CrN2Ti (P-3m1, no. 164) (biaxially strained by -1% in the (0001) plane) was studied in PBEsol, where its lattice constant a equals 2.926 Å, its lattice constant c equals 14.21 Å, its density equals 6.050 g/cm³, its mean distance to the nearest neighbour equals 2.051 Å, its shortest distance from Ti to its first shell of neighbours equals 2.076 Å and its longest distance from Ti to its first shell of neighbours equals 2.091 Å.
Within PET-OMat-S (machine-learned potential), Co2IrNi (Pmm2, no. 25) is found to have a shear modulus (Hill average) of 100.8 GPa, a Young's modulus (Hill average) of 258.4 GPa, a Poisson's ratio (Hill average) of 0.282, a longitudinal speed of sound in a polycrystal of 5.084 km/s, a transverse speed of sound in a polycrystal of 2.802 km/s and an elastic Debye temperature of 406.9 K.